crystal	system	functional	remark	result
reaction of WOF4 with Si2Cl6 to form WO(SiCl3)F3 and SiCl3F in the gas phase	-	PBE0-D3(BJ)//ωB97X-D3(BJ)	not checked against measurements	ΔH‡ (298 K, singlet path, vs. separated reactants) 161.6 kJ/mol
the gas-phase protolysis Mo(OH)Cl4 + H2O → Mo(OH)2Cl3 + HCl	-	r2SCAN-D4//ωB97X-D3(BJ)	the same calculation in ωB97M-V missed its lab check on activation energies; the saddle lies below the separated products	298 K activation enthalpy for the doublet channel measured from the separated-reactant asymptote -5.6 kJ/mol
gas-phase reaction Hf(CH3O)4 + PH3 → Hf(CH3O)3(PH2) + CH3OH	-	r2SCAN-D4//ωB97X-D3(BJ)	the same calculation in ωB97M-V missed its lab check on activation energies; the saddle lies below the separated products	ΔH‡ (298 K, singlet path, vs. separated reactants) 85.1 kJ/mol
gas-phase reaction MoO2BrI + HI → MoO2I2 + HBr	-	PBE0-D3(BJ)//ωB97X-D3(BJ)	the same calculation in ωB97M-V missed its lab check on activation energies	ΔH‡ (298 K, singlet path, vs. separated reactants) 41.0 kJ/mol
gas-phase reaction W(CH3)5F + HF → W(CH3)4F2 + CH4	-	r2SCAN-D4//ωB97X-D3(BJ)	the same calculation in ωB97M-V missed its lab check on activation energies	ΔH‡ (298 K, singlet path, vs. separated reactants) -3.9 kJ/mol
gas-phase oxidative addition TaHCp2 + NH3 → TaH2(NH2)Cp2	-	PBE0-D3(BJ)//ωB97X-D3(BJ)	the same calculation in ωB97M-V missed its lab check on activation energies; strong spin-orbit coupling is left out	ΔH‡ (298 K, singlet path, vs. separated reactants) 23.3 kJ/mol
gas-phase protolysis Sc(MeCp)3 + HCOOH → Sc(HCOO)(MeCp)2 + MeCpH	MeCpH: 1-methylcyclopentadiene	PBE0-D3(BJ)//ωB97X-D3(BJ)	the same calculation in ωB97M-V missed its lab check on activation energies	ΔH‡ (298 K, singlet path, vs. separated reactants) -54.9 kJ/mol
gas-phase reaction Ta(CH3O)5 + HCl → Ta(CH3O)4Cl + CH3OH	-	r2SCAN-D4//ωB97X-D3(BJ)	the same calculation in ωB97M-V missed its lab check on activation energies; the saddle lies below the separated products	ΔH‡ (298 K, singlet path, vs. separated reactants) -36.9 kJ/mol
gas-phase reaction MoOCl4 + SiH3OSiOSiH3 → MoO(SiCl(OSiH3)2)Cl3	second reactant: a molecular model of a twofold Si, which is a silylene; surface modeled: silica	r2SCAN-D4//ωB97X-D3(BJ)	not checked against measurements	ΔH‡ (298 K, singlet path, vs. separated reactants) -60.1 kJ/mol
gas-phase formation of Mo(CH3)F5 and Ga(CH3)2F from MoF6 and Ga(CH3)3 via ligand exchange	-	ωB97M-V//ωB97X-D3(BJ) (ωB97X-V for some structures)	not checked against measurements	ΔH‡ (298 K, singlet path, vs. separated reactants) 31.6 kJ/mol
the gas-phase protolysis Al(C2H5)I2 + HI → AlI3 + C2H6	-	CCSD(T)//ωB97X-D3(BJ)	the same calculation in ωB97M-V missed its lab check on activation energies; its basis overbinds saddles with such heavy atoms, so the barrier is probably too low	ΔH‡ (298 K, singlet path, vs. separated reactants) 16.0 kJ/mol
reaction of gaseous SiH2(CH3)(N(CH3)2) with AlH3 to give SiH3N(CH3)2 and AlH2(CH3)	-	PW6B95-D3(BJ)//ωB97X-D3(BJ)	not checked against measurements	ΔH‡ (298 K, singlet path, vs. separated reactants) 42.3 kJ/mol
gas-phase ligand exchange Sb(N(CH3)2)3 + Zn(C2H5)2 → Sb(N(CH3)2)2(C2H5) + Zn(N(CH3)2)(C2H5)	-	PBE0-D3(BJ)//ωB97X-D3(BJ)	not checked against measurements	ΔH‡ (298 K, singlet path, vs. separated reactants) 37.6 kJ/mol
gas-phase reaction InF3 + PH3 → In(PH2)F2 + HF	-	PW6B95-D3(BJ)//ωB97X-D3(BJ)	the same calculation in ωB97M-V missed its lab check on activation energies	ΔH‡ (298 K, singlet path, vs. separated reactants) 5.6 kJ/mol
the gas-phase ligand exchange WH3F3 + SiH4 → WH4F2 + SiH3F	-	PW6B95-D3(BJ)//ωB97X-D3(BJ)	not checked against measurements	ΔH‡ (298 K, singlet path, vs. separated reactants) 34.3 kJ/mol
gas-phase protolysis RhCp(CO)2 + PH3 → Rh(PH2)(CO)2 + CpH	-	PBE0-D3(BJ)//ωB97X-D3(BJ)	the same calculation in ωB97M-V missed its lab check on activation energies; the saddle lies below the separated products	ΔH‡ (298 K, singlet path, vs. separated reactants) 70.2 kJ/mol
the gas-phase protolysis SiHCl3 + CH3CH2OH → SiHCl2OCH2CH3 + HCl	-	ωB97M-V//ωB97X-D3(BJ)	this method missed its lab check on activation energies; part of the path wasn't followed, so the barrier may be higher	ΔH‡ (298 K, singlet path, vs. separated reactants) 40.2 kJ/mol
the gas-phase protolysis MoOF4 + (CH3)2NNH2 → MoO(CH3N(CH3)NH)F3 + HF	-	CCSD(T)//ωB97X-D3(BJ)	the same calculation in ωB97M-V missed its lab check on activation energies; its basis overbinds saddles with such heavy atoms, so the barrier is probably too low	ΔH‡ (298 K, singlet path, vs. separated reactants) -44.7 kJ/mol
gas-phase reaction MoCl2F3 + HF → MoClF4 + HCl	-	r2SCAN-D4//ωB97X-D3(BJ)	the same calculation in ωB97M-V missed its lab check on activation energies; the saddle lies below the separated products	298 K activation enthalpy for the doublet channel measured from the separated-reactant asymptote -20.3 kJ/mol
gas-phase protolysis SiH(N(CH3)2)3 + CH3OH → SiH(N(CH3)2)2(OCH3) + HN(CH3)2	-	PW6B95-D3(BJ)//ωB97X-D3(BJ)	the same calculation in ωB97M-V missed its lab check on activation energies	ΔH‡ (298 K, singlet path, vs. separated reactants) 60.9 kJ/mol
the gas-phase reaction Mo(N(CH3)2)4 + Si(OH)(NH2)3 → Mo(OSi(NH2)3)(N(CH3)2)3 + HN(CH3)2	second reactant: a molecular model of a silanol on nitride; surface modeled: silicon nitride	PBE0-D3(BJ)//ωB97X-D3(BJ)	not checked against measurements	ΔH‡ (298 K, singlet path, vs. separated reactants) -11.9 kJ/mol
gas-phase reaction SiH(CH3)3 + CH3SH → Si(CH3)3(SCH3) + H2	-	ωB97M-V//ωB97X-D3(BJ)	this method missed its lab check on activation energies	ΔH‡ (298 K, singlet path, vs. separated reactants) 184.2 kJ/mol
the gas-phase oxidative addition IrCp + HI → IrHCpI	-	r2SCAN-D4//ωB97X-D3(BJ)	the same calculation in ωB97M-V missed its lab check on activation energies; strong spin-orbit coupling is left out	enthalpy of activation at 298 K (triplet pathway, from separated reactants) -110.7 kJ/mol
the gas-phase abstraction Ru(cymene)(tmm) + F → Ru(cyclo[C(C(CH3)2)CHCHC(CH3)CHCH])(tmm) + HF	cymene: p-cymene, tmm: trimethylenemethane	r2SCAN-D4//ωB97X-D3(BJ)	the same calculation in ωB97M-V missed its lab check on activation energies	298 K activation enthalpy for the doublet channel measured from the separated-reactant asymptote -186.5 kJ/mol
the gas-phase protolysis W(CH3O)Br4 + CH3OH → W(CH3O)2Br3 + HBr	-	r2SCAN-D4//ωB97X-D3(BJ)	the same calculation in ωB97M-V missed its lab check on activation energies; strong spin-orbit coupling is left out	298 K activation enthalpy for the doublet channel measured from the separated-reactant asymptote -30.6 kJ/mol
gas-phase protolysis TaHCp2Cl2 + HCl → TaCp2Cl3 + H2	-	ωB97M-V//ωB97X-D3(BJ)	this method missed its lab check on activation energies	ΔH‡ (298 K, singlet path, vs. separated reactants) 96.5 kJ/mol
the gas-phase oxidative addition RhCl3 + HBr → RhHBrCl3	-	CCSD(T)//ωB97X-D3(BJ)	the same calculation in ωB97M-V missed its lab check on activation energies; a ground state's spin is unsure; its basis overbinds saddles with such heavy atoms, so the barrier is probably too low	enthalpy of activation at 298 K (triplet pathway, from separated reactants) 63.7 kJ/mol
gas-phase abstraction Mo(PhEt)2 + CH3 → Mo(cyclo[C(CHCH3)CHCHCHCHCH])(PhEt) + CH4	PhEt: ethylbenzene	PW6B95-D3(BJ)//ωB97X-D3(BJ)	the same calculation in ωB97M-V missed its lab check on activation energies	298 K activation enthalpy for the doublet channel measured from the separated-reactant asymptote 31.0 kJ/mol
the gas-phase ligand exchange RuCl4 + SiH2I2 → RuCl3I + SiH2ClI	-	PBE0-D3(BJ)//ωB97X-D3(BJ)	not checked against measurements; a ground state's spin is unsure; part of the path wasn't followed, so the barrier may be higher	ΔH‡ (298 K, singlet path, vs. separated reactants) 48.7 kJ/mol
gas-phase HI activation by RuCl4 through oxidative addition to yield RuHCl4I	-	ωB97M-V//ωB97X-D3(BJ)	this method missed its lab check on activation energies; a ground state's spin is unsure; spin-contaminated; a far lower saddle may exist	enthalpy of activation at 298 K (triplet pathway, from separated reactants) 141.2 kJ/mol
gas-phase oxidative insertion of Rh(Me-amd)(CO)2 into HF to form RhH(Me-amd)F(CO)2	Me-amd: N,N'-dimethylacetamidinate	PBE0-D3(BJ)//ωB97X-D3(BJ)	the same calculation in ωB97M-V missed its lab check on activation energies	ΔH‡ (298 K, singlet path, vs. separated reactants) 161.2 kJ/mol
the gas-phase protolysis TiBr3F + HF → TiBr2F2 + HBr	-	ωB97M-V//ωB97X-D3(BJ)	this method missed its lab check on activation energies	ΔH‡ (298 K, singlet path, vs. separated reactants) 28.0 kJ/mol